First-principles data

Crystal	Case	experimental value	Theory	Remark	Result
O-doped wurtzite GaN with O on 12.5% of anion sites and charge-compensating vacancies on 4.17% of cation sites	Ga46N42O6 supercell, zero stress	-	HSE06 on r2SCAN+rVV10 geometries	this method missed its lab check	calculated band-gap energy (counting any defect levels) 2.7 eV
anatase phase of TiO2	(001) epilayer with -0.5% biaxial strain, sp. gr. I41/amd	-	G0W0@PBEsol on r2SCAN+rVV10 geometries	not checked against measurements	calculated band-gap energy 4.0 eV
polar orthorhombic (Pca21) HfO2 with Sc on 12.5% of the cation sites and compensating vacancies on 3.12% of the O sites	(111) film, in-plane biaxial strain 0%, a single quasi-random Hf28Sc4O62 configuration	-	r2SCAN+rVV10	not checked against measurements	calculated band-gap energy (counting any defect levels) 4.3 eV
w-Al0.83Sc0.17N:Ga with Ga at 50% of cation sites	zero stress, single Ga24Al16Sc8N48 SQS, lowest-energy unconstrained switching path found, 48 f.u. reversed	-	HSE06 on r2SCAN+rVV10 geometries	-	calculated band-gap energy (at the transition state) 3.8 eV
barium-doped Hf0.5Zr0.5O2, monoclinic P21/c polymorph, 3.12% cation-site substitution, 1.56% of O sites vacant as compensation	coherent with the (111) plane of the polar phase at -1% biaxial strain, in its own most stable orientation, one SQS supercell (Zr16Hf15BaO63)	-	r2SCAN+rVV10	not checked against measurements; the monoclinic phase is strongly distorted	calculated band-gap energy (counting any defect levels) 4.5 eV
low quartz (SiO2)	-	band gap 8.9 eV (hexagonal, direct)	optB88-vdW//rev-vdW-DF2	on a k-mesh that can miss the band edges	calculated band-gap energy 5.8 eV
antipolar orthorhombic (Pbca) HfO2	clamped to the polar phase's (101) plane at -2% biaxial strain, in its own lowest orientation	-	HSE06 on r2SCAN+rVV10 geometries	not checked against measurements	calculated band-gap energy 6.1 eV
polar orthorhombic (Pca21) HfO2 with Ce on 6.25% of the cation sites, with the dopants filling adjacent cation planes in turn, normal to the polar phase's c axis	stress-free, Hf30Ce2O64 cell, uniform polarization reversal through the tetragonal structure	-	HSE06 on r2SCAN+rVV10 geometries	-	calculated band-gap energy (at the transition state) 4.1 eV